Formula, Space group, Method, Bulk modulus B0 [GPa]
BiCa2F, P4/nmm, r2SCAN+rVV10, 50
NbTi3, Pmmn, DFT (r2SCAN), 127
SrAl3, P63/mmc, DFT (r2SCAN), 56
ZnNdSbO, P4/nmm, DFT (r2SCAN), 70
HfZrN2, R-3m, DFT (r2SCAN), 270
Y4O, C2/c, DFT (r2SCAN), 45
GaLaSe2, Pm, r2SCAN+rVV10, 65
InSbSe, Pnma, r2SCAN+rVV10, 23